{"formula": "Ni8PdS8", "sg": "Fm-3m, #225", "xc": "r²SCAN", "plasma frequency [eV]": 3.41, "rms Fermi velocity [×10⁵ m/s]": 2.81, "resistivity times mean free path [×10⁻¹⁶ Ω m²]": 12.7}